* Hf5CuPb3 (space group P63/mcm), r2SCAN structure: DFT (r2SCAN) a-axis ρ₀λ figure of merit in the constant-mean-free-path approximation 37.8 ×10⁻¹⁶ Ω m², ρ₀λ product along c (constant mean free path approximation) 9.68 ×10⁻¹⁶ Ω m², ρ·λ (constant-MFP model, with ρ taken as 3/Tr σ) 19.2 ×10⁻¹⁶ Ω m²
* CHC + O → C2 + OH reaction with all species adsorbed on W(110): RPBE//rev-vdW-DF2 E_a relative to separately adsorbed reactants 1.91 eV